DFT results

1. tetragonal Ca3In2O6 [#139]: LDA volume 14.0 Å³ per atom